We ran HSE06 on a tin dopant on a lanthanum site (Sn_La) in A-type La2O3 (charge 0, spin 1/2, about C3v symmetry, nucleus: La with 7 O at 2.38 to 2.76 Å, 5.33 Å from the atom with the most spin, mean of 3 alike) (remark: this charge is never the stable one; the isotropic part lacks core polarization) and found that its isotropic hyperfine constant a_iso of ¹³⁹La is 7.51 MHz and its lanthanum-139 axial hyperfine parameter b (with A∥ = a + 2b) is 0.17 MHz.